## orthorhombic YPtZn$_{4}$ (Cmcm, No. 63)
r2SCAN results
optical reflectivity R at 450 nm: 57 %
optical reflectivity R at 550 nm: 69 %
optical reflectivity R at 633 nm: 73 %
optical reflectivity R at 650 nm: 74 %